{"formula": "BiScS2", "sg": "P3m1", "xc": "r2SCAN+rVV10", "states at the Fermi level per eV per atom of its element (Bi 6s)": 0.014, "states at the Fermi level per eV per atom of its element (Bi 6p)": 0.46, "states at the Fermi level per eV per atom of its element (Sc 3d)": 0.039, "states at the Fermi level per eV per atom of its element (S 3p)": 0.017}